AlH3(N(CH3)3) adsorbed on Al/Ni-terminated NiAl(110) precovered with 3.2 CH2CHCH2 per nm², 0.94 nm² surface supercell by rev-vdW-DF2 → nearest-neighbour Al_ads–Ni_surf distance 2.35 Å, minimum Al(ads)-Al(surf) bond distance 2.59 Å, nearest-neighbour H_ads–Al_surf distance 1.97 Å, nearest-neighbour H_ads–Ni_surf distance 1.61 Å, d(Al–N) in the adsorbate 2.07 Å, longest carbon-nitrogen bond length in the adsorbate 1.49 Å